First-principles data

| compound | functional | remark | result |
|---|---|---|---|
| single Bi adatom at a type-A step edge (square microfacet) of Ag(111) | transition-state theory on r²SCAN+rVV10 | this method missed its lab check on barriers; the prefactor is assumed, and may be tenfold off; only a scale, as the barrier is under 3 kT | interlayer mass-transport rate per path, exchange mechanism, downward, at 100 °C 6.7e+10 s⁻¹; interlayer mass-transport rate per path, exchange mechanism, downward, at 250 °C 1.6e+11 s⁻¹; interlayer mass-transport rate per path, exchange mechanism, downward, at 400 °C 2.5e+11 s⁻¹ |
| lone Ru adatom at an A step (square microfacet) of Ru(0001), with Si at every third step-edge site | transition-state theory on RPBE with PBEsol's prefactor | the same calculation in r2SCAN+rVV10 missed its lab check on barriers; functionals disagree on its spin; the added element's arrangement is assumed; the prefactor is assumed, and may be tenfold off | interlayer mass-transport rate per path, exchange mechanism, downward, at 25 °C 1e+06 s⁻¹; interlayer mass-transport rate per path, exchange mechanism, downward, at 100 °C 2.1e+07 s⁻¹; interlayer mass-transport rate per path, exchange mechanism, downward, at 250 °C 6.4e+08 s⁻¹; interlayer mass-transport rate per path, exchange mechanism, downward, at 400 °C 4.3e+09 s⁻¹ |